Simulation summary

Task: estimate the HSE06 result for RbCa(OH)3 (R3c, no. 161).
Answer: calculated band gap 5.83 eV

Task: estimate the HSE06 result for Ba2LaAg5S6 (C2/m, no. 12).
Answer: calculated band gap 2.21 eV

Q: What does HSE06 give for RbPaF6 (P-31c)?
A: The calculated band gap is 6.91 eV.

Q: What does HSE06 give for Ag3Te4Cl (R3m)?
A: The calculated band gap is 1.06 eV.